Simulation summary

Ca2Mn(PO4)2·2H2O in #2; r²SCAN+U; ⟨V_Bader⟩(Ca): 11.7 Å³; ⟨V_Bader⟩(Mn): 10.1 Å³; ⟨V_Bader⟩(H): 1.5 Å³; ⟨V_Bader⟩(P): 2.8 Å³; ⟨V_Bader⟩(O): 14.8 Å³
Bi6Ti3RuO18 in P1; DFT (r2SCAN); ⟨V_Bader⟩(Bi): 17.6 Å³; ⟨V_Bader⟩(Ti): 7.2 Å³; ⟨V_Bader⟩(Ru): 9.4 Å³; ⟨V_Bader⟩(O): 12.6 Å³
MnGaF5 in Immm; r²SCAN+U; ⟨V_Bader⟩(Mn): 10.9 Å³; ⟨V_Bader⟩(Ga): 6.3 Å³; ⟨V_Bader⟩(F): 14.9 Å³
Y2Rh5AgB2 in #127; DFT (r2SCAN); ⟨V_Bader⟩(Y): 13.2 Å³; ⟨V_Bader⟩(Rh): 17.3 Å³; ⟨V_Bader⟩(Ag): 17.1 Å³; ⟨V_Bader⟩(B): 7.9 Å³
Ti5Rh6In in #10; DFT (r2SCAN); ⟨V_Bader⟩(Ti): 9.6 Å³; ⟨V_Bader⟩(Rh): 19.4 Å³; ⟨V_Bader⟩(In): 15.7 Å³
Li4GdOsO6 in #5; DFT (r2SCAN); ⟨V_Bader⟩(Li): 3.2 Å³; ⟨V_Bader⟩(Gd): 14.0 Å³; ⟨V_Bader⟩(Os): 10.8 Å³; ⟨V_Bader⟩(O): 14.8 Å³
CaZrIrO6 in #163; DFT (r2SCAN); ⟨V_Bader⟩(Ca): 12.3 Å³; ⟨V_Bader⟩(Zr): 10.2 Å³; ⟨V_Bader⟩(Ir): 10.6 Å³; ⟨V_Bader⟩(O): 14.6 Å³
Sr3NiAs2 in #62; r²SCAN+rVV10; ⟨V_Bader⟩(Sr): 20.9 Å³; ⟨V_Bader⟩(Ni): 20.3 Å³; ⟨V_Bader⟩(As): 37.6 Å³
Sc2Pt4Si3 in #64; DFT (r2SCAN); ⟨V_Bader⟩(Sc): 10.6 Å³; ⟨V_Bader⟩(Pt): 22.0 Å³; ⟨V_Bader⟩(Si): 10.8 Å³
Ba2Pt6GeSi in C2/m; DFT (r2SCAN); ⟨V_Bader⟩(Ba): 24.7 Å³; ⟨V_Bader⟩(Pt): 23.1 Å³; ⟨V_Bader⟩(Ge): 15.2 Å³; ⟨V_Bader⟩(Si): 10.6 Å³
Sc6PdIn5 in Cmmm; DFT (r2SCAN); ⟨V_Bader⟩(Sc): 13.2 Å³; ⟨V_Bader⟩(Pd): 28.1 Å³; ⟨V_Bader⟩(In): 30.2 Å³
U2Os2Zn in #71; DFT (r2SCAN); ⟨V_Bader⟩(U): 19.2 Å³; ⟨V_Bader⟩(Os): 20.9 Å³; ⟨V_Bader⟩(Zn): 14.0 Å³
C12H14Br2SiZr in #15; r²SCAN+rVV10; ⟨V_Bader⟩(Zr): 12.7 Å³; ⟨V_Bader⟩(Si): 4.6 Å³; ⟨V_Bader⟩(C): 12.1 Å³; ⟨V_Bader⟩(H): 6.8 Å³; ⟨V_Bader⟩(Br): 40.4 Å³
ordered BaAgSb0.5P0.5 in #187; r²SCAN+rVV10; ⟨V_Bader⟩(Ba): 27.2 Å³; ⟨V_Bader⟩(Ag): 24.8 Å³; ⟨V_Bader⟩(Sb): 36.2 Å³; ⟨V_Bader⟩(P): 30.9 Å³
Cs2LaGdO4 in P-3m1; DFT (r2SCAN); ⟨V_Bader⟩(Cs): 30.4 Å³; ⟨V_Bader⟩(La): 19.0 Å³; ⟨V_Bader⟩(Gd): 15.8 Å³; ⟨V_Bader⟩(O): 16.4 Å³
Mg2Ni2AgZn5 in #127; DFT (r2SCAN); ⟨V_Bader⟩(Mg): 6.1 Å³; ⟨V_Bader⟩(Ni): 17.1 Å³; ⟨V_Bader⟩(Ag): 20.0 Å³; ⟨V_Bader⟩(Zn): 16.2 Å³